DFT results

formula  system  method  remark  defect transition energy (+4/+3) measured upward from the top of the β-Ga$_2$O$_3$ valence band [eV]  defect transition energy (+3/+1) measured upward from the top of the β-Ga$_2$O$_3$ valence band [eV]
W on Ga's site with added H near the interface of amorphous Al2O3 on β-Ga2O3(-201)  0.3 Å into the β-Ga2O3 from interface 1  HSE06  one site in one model; the passivant doesn't stay bonded at the defect; not checked against measurements  2.68  3.39